Simulation summary

r²SCAN run on diffusion of the pair of substitutional Cl and a vacancy on Ir sites along the Σ5 (310)[001] symmetric tilt grain boundary in CsCl-type IrAl (remark: not checked against measurements) finished: segregation energy from the same defect in bulk IrAl (negative if bound) = -1.55 eV
PBEsol ΔSCF on HSE06 geometries run on amorphous Al2O3 on amorphous SiO2, O atom (bonded to 2 Si at 1.61 to 1.62 Å with an angle of 122°; 3.4 Å from the defect's centre; 1.7 Å into the amorphous SiO2 from the interface) at interstitial H (charge -1; 3.8 Å into the amorphous SiO2 from the interface) in a stack (remark: atoms' shifts narrowly missed their lab check; one small model of the interface; atoms move off their sites; includes this model's interface dipole; not converged with the cell's size) finished: core-level O 1s binding-energy shift (relative to the mean line inside the amorphous Al2O3 without the defect) = -0.42 eV, initial-state part of the O 1s shift (relative to the mean line inside the amorphous Al2O3 without the defect) = -0.94 eV
TASK run on Ga vacancy with added H near the interface of amorphous SiO2 on β-Ga2O3(-201), 2.5 Å into the β-Ga2O3 from interface 1 (remark: one site in one model; includes a wider rearrangement of the stack; the same calculation in HSE06 missed its lab check) finished: transition level above valence band of β-Ga2O3 (+2/+1) = 0.89 eV, transition level above valence band of β-Ga2O3 (+1/0) = 0.66 eV, transition level above valence band of β-Ga2O3 (0/-2) = 1.24 eV
r2SCAN+rVV10 run on reconstructed fluorinated monoclinic HfO₂(-111) surface bearing F, after adsorption of 4.6 HF/nm², 1.31 nm² cell (remark: a rebuilt layer, which a real surface needn't reach) finished: mean Bader charge before the modification (lifted surface Hf bonded to 3 F of the added atoms) = 2.77 e, mean Bader charge after the modification (lifted surface Hf bonded to 3 F of the added atoms) = 2.86 e
optB86b-vdW on r2SCAN geometries run on trimolybdenum silicide [Pm-3n], Sn_{Mo} defect, rich limits set by the pure elements or spontaneous vacancies, ignoring other compounds (remark: not checked against measurements) finished: solution energy (Mo-rich, Sn from bulk Sn) = 3.27 eV, solution energy (Si-rich, Sn from bulk Sn) = 2.86 eV
r2SCAN on r2SCAN+rVV10 geometries run on (101) face of alpha-cristobalite SiO₂ carrying 4.9 hydroxyls per square nanometre as single silanols, C atom (in C2H7Cl2HfN2; bonded to 3 H and N; one of 2 alike) of the adsorbed product of the step O-HfCl3* + Me2NNH2 → O-HfCl2(NHNMe2)* + HCl (earlier: HfCl4 binds at O-H and loses Cl as HCl), coverage 0.61 per nm² (remark: the product may have lower forms) finished: Bader charge of C (ground state) = 0.34 e, Bader charge of C (with the core hole, counting its charge) = -0.78 e, adsorbate's gain of Bader electrons with the core hole (which overstates the charge transfer) = 0.07, range of the initial-state C 1s shifts over the like atoms (highest less lowest) = 0.13 eV
rev-vdW-DF2 run on formation of Mo(CO)₄* and CO* from Mo(CO)₅* on the Mo/N-terminated (001) facet of β-phase Mo₂N (remark: this method puts whole depositions too far uphill; a bond is so stretched that an adsorbate may be little more than its pieces; a ligand is bound by another atom than usual) finished: reaction energy (each species adsorbed separately) = -0.14 eV
LAK run on Cl_i in a-HfO₂/a-SiO₂ between (001)-oriented TiN electrodes with an O excess of 1.7 nm⁻², 2.3 Å from the electrode's outer plane at interface 1 (with the amorphous HfO2), 8.6×10¹³ per cm² (remark: one site in one model; the defect moves or rebonds away from this site) finished: number of Bader electrons that the electrode gains from the defect = -0.50, Bader charge of the Cl atom = -0.75 e
rev-vdW-DF2 run on reaction Ru(PF3)2* → Ru(PF3)* + PF3* on Ru/Si-terminated CsCl-type RuSi(110) precovered with 6.2 P per nm², 0.97 nm² cell (remark: the surface itself rearranges; the layer rearranges into a higher form than its reference, and a lower one may exist) finished: Ru-P distance in the transition state (breaking bond) = 3.35 Å, magnitude of the transition state's imaginary frequency (rigid slab) = 35 cm-1, net Bader charge on the adsorbate in the transition state = -0.23 e, zero-point correction to the forward barrier = -0.05 eV
rev-vdW-DF2 run on the reaction Hf(MeCp)2(CH3)* → Hf(MeCp)(CH3)* + (MeCp)* on Si-terminated HfSi(210) (axes b < c < a) finished: Hf-C distance in the transition state (breaking bond) = 2.85 Å, magnitude of the transition state's imaginary frequency (rigid slab) = 68 cm-1, net Bader charge on the adsorbate in the transition state = -0.14 e, zero-point correction to the forward barrier = -0.02 eV
r²SCAN run on amorphous oxide with a metal composition of In:Ga:Zn = 3:2:1, In atom (bonded to 5 O at 2.10 to 2.39 Å), defect-free, quenched sample 8 (remark: such values missed their lab check, which had only other elements; a learned potential made the glass) finished: quadrupole coupling C_Q of ¹¹⁵In = 160 MHz, field-gradient asymmetry η = 0.26
r2SCAN molecular dynamics run on reconstructed β-Ga₂O₃(010) without any termination, recoil ejection of O from the surface, kick along the outward normal to the O atom, which has 3 O-Ga bonds to the surface and lies 1.53 Å below the highest atom, 1.37 nm² cell at 0 K (remark: not checked against measurements) finished: outward kinetic energy left to the O once it has escaped (estimated after a recoil of 8.658 eV) = 0.13 eV, outward kinetic energy left to the O once it has escaped (estimated after a recoil of 9.463 eV) = 0.77 eV, outward kinetic energy left to the O once it has escaped (estimated after a recoil of 10.28 eV) = 1.39 eV
ωB97X-D3(BJ) run on gas-phase reaction Sn(CH₃)₄ + CH₃SH → Sn(CH₃S)(CH₃)₃ + CH₄ finished: activation entropy at 298 K and 1 bar (from separated reactants, singlet path) = -158.1 J/(mol K), zero-point contribution to the activation enthalpy (from separated reactants, singlet path) = -1.7 kJ/mol
a mean-field microkinetic model on r2SCAN+rVV10//rev-vdW-DF2 (worse than guessing on published processes) run on thermal ALD of ZrAl3 on Al-terminated D023-ZrAl3(110) from Zr(N(CH3)2)4, then AlCl3, then H2, doses: 10 Pa for 2 s then 100 Pa for 10 s then 100 Pa for 10 s, with 5 s purges (remark: this model missed its lab check; growth from the precursor alone may be false; the model has no sink for the precursor's carbon, so any that stays limits growth; some by-products' volatility is assumed; saturation is unsure, as dense layers rebuild the surface; no growth of ZrAl3, with solid AlN favoured; that may be false, as this functional puts deposition too far uphill) finished: net Al growth per cycle (100 °C) = -0.0055 atoms/nm², net Zr growth per cycle (100 °C) = 0.00 atoms/nm²
optB88-vdW//rev-vdW-DF2 run on Rh(EtCp)(chd) adsorbed on Rh(211) precovered with 1.1 (EtCp) per nm², 1.78 nm² cell, chd: 1,3-cyclohexadiene (remark: the same calculation in rev-vdW-DF2 missed its lab check on clean surfaces; an adsorbate's ring lies on the surface, and has nearly left its metal) finished: adsorption energy (negative if bound) = -3.22 eV, change in adsorption energy from the clean surface (positive if weaker) = 0.34 eV
r2SCAN molecular dynamics run on tungsten disulfide, recoil event initiated on the sulfur sublattice, 2H polytype, bonded to 3 W, 150-atom cell at 0 K, at r2SCAN+rVV10's lattice, kicked about 3° off [10-10], 65° from pointing at a bonded neighbour, on a line that passes 1.4 Å from the W atom 3.7 Å ahead, one trajectory after a recoil of 24.8 eV (remark: may be off, as a trajectory didn't conserve energy well) finished: kinetic energy of the struck atom (at 39.51 fs) = 6.45 eV, kinetic energy of the struck atom (at 59.72 fs) = 4.16 eV, kinetic energy of the struck atom (at 88.88 fs) = 0.80 eV, kinetic energy of the struck atom (at 132.43 fs) = 1.36 eV, kinetic energy of the struck atom (at 197.79 fs) = 0.45 eV, kinetic energy of the struck atom (at 295.59 fs) = 0.33 eV
HSE06 on r2SCAN geometries run on Pmc21 MgZnO₂ doped with 2.6×10^21 cm^-3 Mo on Zn sites (12.5% substitution), ordered alloy, periodic array of neutral dopants, at the undoped r2SCAN lattice, site symmetry m, no spin-orbit coupling (remark: not checked against measurements; the host is distorted throughout the cell; another form is close in energy, and other methods may prefer it; one dopant per cell can't show mixed charge states) finished: number of free carriers per dopant in the host's bands = 0.00
HSE run on diamond (carbon), Ge_{C}-Be_{C}, charge -1, spin 1/2, about C3v symmetry, nucleus: C with 3 C at 1.51 to 1.53 Å and 1 Be at 1.61 Å, 2.52 Å from the atom with the most spin, mean of 3 alike finished: isotropic ¹³C hyperfine coupling a = 21.4 MHz, axial ¹³C hyperfine coupling b (A∥ = a + 2b) = 8.10 MHz, net spin on the atom (in its Voronoi cell) = 0.065 electrons, net s spin on the atom (in its PAW sphere) = 0.004 electrons, net p spin on the atom (in its PAW sphere) = 0.039 electrons
r²SCAN run on Bi atom occupying an Zr site in amorphous Zr₄₁Si₁₁N₄₈, mean over sites (remark: not checked against measurements; a learned potential made the glass; some hops differ from the host atom's; sites were chosen for an easy hop of the host's atom) finished: binding energy to a neighbouring Zr vacancy (positive if they attract) = -0.23 eV
r2SCAN + T-matrix and Boltzmann transport run on c-boron nitride, Alᵢ defect, charge +1, no free-carrier scattering (remark: this method missed its lab check on dopants that give free carriers; the defect's scattering is probably a little low) finished: lattice thermal conductivity at 300 K (1e17 defects/cm³) = 809 W/(m K), lattice thermal conductivity at 300 K (1e18 defects/cm³) = 763 W/(m K), lattice thermal conductivity at 300 K (1e19 defects/cm³) = 542 W/(m K), lattice thermal conductivity at 300 K (1e20 defects/cm³) = 222 W/(m K)
rev-vdW-DF2 run on the reaction Si2Cl6* → SiCl2SiCl3* + Cl* on Si-terminated NbSi2(10-12) precovered with 5.2 I per nm², 1.53 nm² cell (remark: this method missed its lab check on clean surfaces' barriers; DFT didn't follow the whole path; it binds differently on the clean surface) finished: energy of the transition state less that on the clean surface, both relative to the gas = 0.80 eV
GGA-PBEsol run on adsorbate-free Ta(110), band of the bend of CH bonded to two C and Ru (mixed with the C-C stretch of CH bonded to two C and Ru; the highest in wavenumber of 6 such; 2 modes per cell) at the reacting site after the step RuCp2 → Ru(C5H5)* + C5H5*, 1.2 nm² cell (remark: such values missed their lab check in r2SCAN+rVV10; the product may have lower forms) finished: harmonic wavenumber (intensity-weighted mean) = 1403 cm-1
ωB97M-V/SMD//B3LYP-D4 run on the aqueous cleavage of the In-O bond of InCl2(H2O)-OIn(OH)2(H2O) (a cluster model of In2O3) by OH⁻, 3 further explicit waters, etchant at 1 mol/L, hydrolysis (remark: this method missed its lab check; the metal has fewer neighbors than in many solids, so may react far more easily than its film; the metal may hold too few waters; ωB97M-V's barriers on metals are below measured ones; forms with a further bridge, which can be much lower, were left out) finished: Gibbs energy barrier at 25 °C (largest rise from the reactants or any minimum reached first) = 28.8 kJ/mol, log10 of the Eyring rate per bond in s⁻¹ (25 °C, 1 mol/L of etchant) = 7.7
r2SCAN with a full core hole run on a-In-Ga-O (cation ratio In:Ga = 2:1), O atom (of a hydroxyl; neighbours Ga at 1.99 Å (which has 5 O), Ga at 2.01 Å (6 O), In at 2.31 Å (6 O); H at 1.022 Å; 1.02 Å from the defect) at interstitial H (charge +1; as a hydroxyl; nearest metals Ga at 2.4 Å, Ga at 2.4 Å, Ga at 2.4 Å, In at 2.8 Å and In at 2.9 Å) (remark: such values missed their lab check; a learned potential made the glass) finished: shift of the onset of the O K-edge absorption (relative to the same atom without the defect) = 1.48 eV, shift of the centroid of the O K-edge absorption (relative to the same atom without the defect) = 1.05 eV